DFT results

Calculations on the ligand transfer F* + Hhfac → hfac* + HF, which hands hfac to a top Al atom (originally bonded to 5 F) on amorphous AlF3 (1.39 nm² cell) with HSE06-D3(BJ)//r2SCAN+rVV10 (remark: r2SCAN+rVV10 missed its lab check on barriers; a higher saddle may lie on the way; a lower path may exist; one site of one small amorphous model; the barrier may be largely the molecule's release from another site) yield an activation barrier (from the adsorbed state) of 1.70 eV, a transition-state energy (relative to the separated reactants) of 0.16 eV and a reverse barrier (from the adsorbed products) of 0.11 eV.

With RPBE//r2SCAN+rVV10, we obtain for the reaction Cl* + H* → HCl(g) (recombinative desorption) at the two atoms of one dimer (Si-Cl and Si-H) on otherwise adsorbate-free Si(001) 2×1 surface with one P atom in the subsurface directly under the adsorption site (2.36 nm² supercell) (remark: r2SCAN+rVV10 missed its lab check on barriers; no saddle was found) an activation barrier of 2.31 eV.